[DFT (r2SCAN)] trigonal VIr2Pt6 [P-31m]: formation energy from the elements = -0.20 eV per atom
[DFT (r2SCAN)] monoclinic Ba4Cu5Ag [C2/m]: formation energy from the elements = 0.02 eV per atom
[DFT (r2SCAN)] orthorhombic MgRe2N4 [Cmm2]: formation energy from the elements = -0.53 eV per atom
[DFT (r2SCAN)] Zr2CO [Fd-3m]: formation energy from the elements = -1.97 eV per atom
[DFT (r2SCAN)] monoclinic BaCeTiN3 [P2_1/c]: formation energy from the elements = -1.57 eV per atom
[r²SCAN+rVV10] Zn11SnTe8Se4 [P1]: formation energy from the elements = -0.56 eV per atom
[r²SCAN+rVV10] Se2S7 [P3121]: formation energy from the elements = 0.04 eV per atom
[DFT (r2SCAN)] Zr3W2Si3C [P63/mcm]: formation energy from the elements = -0.73 eV per atom
[DFT (r2SCAN)] rhombohedral LiSc3S4 [R-3m]: formation energy from the elements = -2.07 eV per atom
[hybrid DFT (HSE06)] tetragonal Zn15Sn2Ge15As32 [P-4]: formation energy from the elements = -0.19 eV per atom
[DFT (r2SCAN)] Rb6K2Na3InAl4F24 [R-3m]: formation energy from the elements = -3.36 eV per atom
[r²SCANh] orthorhombic BeThN2 [Pna2_1]: formation energy from the elements = -1.61 eV per atom
[r²SCAN+rVV10] Rb2Nb40Sb11Se4I2 [Imm2]: formation energy from the elements = -0.48 eV per atom
[DFT (r2SCAN)] orthorhombic RhIrP [Pnma]: formation energy from the elements = -0.49 eV per atom
[hybrid DFT (HSE06)] orthorhombic Ag2BeSiO4 [Pca2_1]: formation energy from the elements = -1.81 eV per atom
[DFT (r2SCAN)] tetragonal Th3Te [P4/nmm]: formation energy from the elements = -0.51 eV per atom